Simulation summary

crystal, symmetry, system, theory, remark, result
HfCrN2, P-6m2, on the lattice of HfTiN2, DFT (PBE), -, net magnetization 0.46 μB per atom
Zn₆SnPbO₂, No. 225, -, SevenNet-0 (machine-learned potential), without LO-TO splitting, top zone-centre optical mode 183 cm^-1